First-principles data

WCrO6 (space group P4/mmm, #123)
functional: PET-OMat-S (machine-learned potential)
min. optical phonon freq. at Γ (imag. as negative): -276.7 cm⁻¹

CdSnS2 (space group R3m, #160)
functional: PBE+D3(BJ)
min. optical phonon freq. at Γ (imag. as negative): 36.35 cm⁻¹

SrSeS (space group Cc, #9)
functional: DFT-r2SCAN
min. optical phonon freq. at Γ (imag. as negative): 63.03 cm⁻¹

ordered ZnS0.5Se0.5 (space group P-4m2, #115)
functional: DFT-PBEsol
min. optical phonon freq. at Γ (imag. as negative): 69.52 cm⁻¹

InAsF4 (space group Cmmm, #65)
functional: PET-MAD-S 1.6 (machine-learned potential)
min. optical phonon freq. at Γ (imag. as negative): -318.1 cm⁻¹

VNb2CN2 (space group I4mm, #107)
functional: MACE-MPA-0 (machine-learned potential)
min. optical phonon freq. at Γ (imag. as negative): 77.02 cm⁻¹

Ga3LuO6 (space group R3, #146)
functional: MACE-MPA-0 (machine-learned potential)
min. optical phonon freq. at Γ (imag. as negative): 127.8 cm⁻¹

MoS2, sheet, strained +1.2% along both in-plane axes
functional: DFT-PBE
min. optical phonon freq. at Γ (imag. as negative): 272.9 cm⁻¹

cinnabar-type HgTe, under an applied pressure of 4 GPa
functional: MACE-MPA-0 (machine-learned potential)
min. optical phonon freq. at Γ (imag. as negative): 27.21 cm⁻¹

Ga2SiTe (space group P3m1), +2% biaxial strain in the (0001) plane
functional: DFT (LDA)
min. optical phonon freq. at Γ (imag. as negative): 43.20 cm⁻¹

Eu3In2O5F2 (space group I4/mmm, #139)
functional: SevenNet-l3i5 (machine-learned potential)
min. optical phonon freq. at Γ (imag. as negative): -109.2 cm⁻¹

Pb2NbRuO6 (space group P4/mmm, #123)
functional: SevenNet-l3i5 (machine-learned potential)
min. optical phonon freq. at Γ (imag. as negative): -82.65 cm⁻¹